First-principles data

1T-ZrS2 (monolayer, free-standing), defect: Au adatom was studied in dielectric-dependent range-separated hybrid r²SCAN (remark: depends on the cell's size; such values missed their lab check), where its (0/-) level relative to the valence band maximum equals 2.45 eV, its (0/-) level's depth below the conduction band minimum equals 0.41 eV and its ε(0/-1) − E_vac equals -5.06 eV.
Within PBEsol ΔSCF on r²SCAN+rVV10 geometries, a C atom (bonded to H and 2 C, and to 2 W of the surface; one of 2 alike) of intact adsorbed pyrrole on bare W(110) (coverage 0.88 per nm²) (remark: not checked against measurements) is found to have a core-level C 1s binding-energy shift (relative to C bonded to H and 2 C in gaseous pyrrole, after adding the adsorbate-free surface's work function) of -0.58 eV.
O vacancy in amorphous Ga–Zn–O with a cation ratio Ga:Zn of 1:1 (162-atom sample no. 6) was studied in r2SCAN meta-GGA (remark: a learned potential made the glass; not checked against measurements), where its ⟨E⟩ over all locally relaxed O sites minus E of the most stable configuration found, charge state +2 equals 1.87 eV and its σE over all O sites (q = +2, each only locally relaxed) equals 0.82 eV.
Bis(cyclopentadienyl)dihydridomolybdenum adsorbed on a full inhibitor layer of aniline (bound by aniline → C6H6N* + ½ H2; 2.6 per nm²), less one molecule per cell, on clean Mo(110) (1.54 nm² cell) was studied in r²SCAN+rVV10, where its nearest-neighbor distance from the molecule's H to surface Mo equals 1.87 angstrom, its shortest Mo–Mo distance between the molecule and the surface equals 2.71 angstrom, its vertical distance of the precursor's Mo above the undisturbed layer's highest heavy atom equals 0.0 angstrom and its Q_Bader(adsorbate) equals -0.89 e.
a vacuum-separated Hf0.5Zr0.5O2 (101) slab containing 8 cation planes and constructed from the non-centrosymmetric orthorhombic structure (space group Pca2_1) (polar axis c, Hf and Zr in alternate planes, 1×2 cell, with 1 × (F⁻ added on the positive face and O replaced by F on the negative face) per 74 Å² cell) was studied in r²SCAN+rVV10 (remark: not checked against measurements; the k-mesh can miss a band edge), where its electron affinity from the bulk CBM at the positive polar surface equals 2.60 eV and its electron affinity χ of the negatively poled surface, referenced to the bulk conduction band minimum equals 3.15 eV.
Within r²SCAN+rVV10, Au_4 cluster on the bare buckled-dimer Si(100) surface in its p(2×2) cell (remark: this method missed its lab check; reactions weren't searched for, so a lower one may exist) is found to have an energy of the surface-bond-breaking configuration relative to the lowest-energy intact configuration of -0.49 eV.
Mg-doped monoclinic Hf0.5Zr0.5O2 (P21/c) with Mg on 3.12% of cation sites and charge-compensating vacancies on 1.56% of O sites (clamped to the polar phase's (111) plane at -1% biaxial strain, in its own lowest orientation, one quasi-random Zr16Hf15MgO63 cell) was studied in HSE06 on r²SCAN+rVV10 geometries (remark: not checked against measurements; the monoclinic phase is strongly distorted), where its HOMO offset relative to the polar Pca2_1 film, with levels aligned at the anions equals -0.06 eV and its CBM relative to the polar Pca21 film's CBM, anion-aligned equals 0.18 eV.
A nitrogen atom occupying an oxygen lattice site (N_O) in monoclinic Ga2O3 (on the O site with 3 Ga neighbours at a mean 1.91 Å, net spin 1 μB at charge +4 and 0 μB at charge +3) was studied in r2SCAN meta-GGA (remark: it has rearranged away from the named sites; the same atoms are lower as another defect; one charge is never the lowest (negative U); the spin is unsure; from an extrapolated curve; such values missed their lab check), where its reorganization energy in charge state +4, from the optimized geometry of charge state +3 equals 1.49 eV and its Huang–Rhys factor in charge state +4, starting from the geometry of charge state +3 equals 41.